DFT results

## Ta3Mo5 intermetallic [No. 10]
DFT (r2SCAN) results
mean net atomic charge of Ta from Bader analysis: 0.56 e
mean net atomic charge of Mo from Bader analysis: -0.34 e

## Ba2Pt8Ge [Amm2]
DFT (r2SCAN) results
mean net atomic charge of Ba from Bader analysis: 1.35 e
mean net atomic charge of Pt from Bader analysis: -0.41 e
mean net atomic charge of Ge from Bader analysis: 0.59 e

## SrIr2Al2 intermetallic [No. 139]
DFT (r2SCAN) results
mean net atomic charge of Sr from Bader analysis: 1.39 e
mean net atomic charge of Ir from Bader analysis: -2.63 e
mean net atomic charge of Al from Bader analysis: 1.93 e

## Mg2Co3Cu intermetallic [No. 166]
DFT (r2SCAN) results
mean net atomic charge of Mg from Bader analysis: 1.58 e
mean net atomic charge of Co from Bader analysis: -0.77 e
mean net atomic charge of Cu from Bader analysis: -0.84 e

## Zr2BaAs2O [No. 123]
DFT (r2SCAN) results
mean net atomic charge of Ba from Bader analysis: 1.40 e
mean net atomic charge of Zr from Bader analysis: 1.67 e
mean net atomic charge of As from Bader analysis: -1.65 e
mean net atomic charge of O from Bader analysis: -1.44 e

## Ni3PS [No. 11]
DFT (r2SCAN) results
mean net atomic charge of Ni from Bader analysis: 0.32 e
mean net atomic charge of P from Bader analysis: -0.33 e
mean net atomic charge of S from Bader analysis: -0.65 e

## magnesium scandium zirconium sulfide MgScZrS4 [No. 74]
DFT (r2SCAN) results
mean net atomic charge of Mg from Bader analysis: 1.68 e
mean net atomic charge of Sc from Bader analysis: 1.85 e
mean net atomic charge of Zr from Bader analysis: 2.05 e
mean net atomic charge of S from Bader analysis: -1.39 e

## TaCoRu2 intermetallic [No. 123]
DFT (r2SCAN) results
mean net atomic charge of Ta from Bader analysis: 1.38 e
mean net atomic charge of Co from Bader analysis: -0.15 e
mean net atomic charge of Ru from Bader analysis: -0.61 e

## MgZr2Co3 intermetallic [No. 123]
DFT (r2SCAN) results
mean net atomic charge of Mg from Bader analysis: 1.54 e
mean net atomic charge of Zr from Bader analysis: 1.32 e
mean net atomic charge of Co from Bader analysis: -1.39 e

## yttrium platinum aluminum silicide Y2PtAl6Si4 [No. 166]
DFT (r2SCAN) results
mean net atomic charge of Y from Bader analysis: 1.66 e
mean net atomic charge of Pt from Bader analysis: -4.44 e
mean net atomic charge of Al from Bader analysis: 1.90 e
mean net atomic charge of Si from Bader analysis: -2.57 e

## Mo2Cr21C6 [Fm-3m]
DFT (r2SCAN) results
mean net atomic charge of Mo from Bader analysis: 0.10 e
mean net atomic charge of Cr from Bader analysis: 0.48 e
mean net atomic charge of C from Bader analysis: -1.71 e

## GdCr2Al20 intermetallic [No. 227]
DFT (r2SCAN) results
mean net atomic charge of Gd from Bader analysis: 1.24 e
mean net atomic charge of Cr from Bader analysis: -1.58 e
mean net atomic charge of Al from Bader analysis: 0.10 e